| Compound | Symmetry | System | Method | Remark | Result |
|---|---|---|---|---|---|
| monoclinic ZrO$_2$ | - | Sc-for-Zr substitution paired with the O vacancy (Sc$_{Zr}$–V$_{O}$), charge 0, spin 1/2, on the O site with 3 Zr at a mean 2.09 Å, about C1 symmetry, nucleus: Zr with 7 O at 2.06 to 2.27 Å, 3.4 Å from the atom with the most spin | HSE06 | not checked against measurements | quadrupolar coupling constant of ⁹¹Zr -27.1 MHz; asymmetry parameter η 0.28 |
| ordered Ga$_{0.875}$Al$_{0.125}$As | F-43m, no. 216 | P interstitial (P$_{i}$), an ordered alloy | HSE06 | a lower state may be missing; this method missed its lab check | most positive thermodynamically stable charge state 1 e; q$_{min}$ (lowest stable charge state) -1 e |